We ran Boltzmann transport with scattering in proportion to the density of states (r²SCAN's bands fitted to HSE06's, with spin-orbit coupling) on PbSb2Te4 (R-3m) (temperature: 900, bands: hse06) and found that its undoped Seebeck coefficient at 900 K (scattering rate proportional to the DOS) is -29 uV/K.
When CdGa4Sb4S (#160) (temperature: 900) is calculated with scattering in proportion to the density of states in r²SCAN with spin-orbit coupling, the undoped Seebeck coefficient at 900 K (scattering rate proportional to the DOS) is -109 uV/K.
We ran Boltzmann transport with scattering in proportion to the density of states (r²SCAN's bands fitted to HSE06's, with spin-orbit coupling) on ilmenite-type CuVO3 (R-3) (temperature: 900, bands: hse06) and found that its undoped Seebeck coefficient at 900 K (scattering rate proportional to the DOS) is -473 uV/K.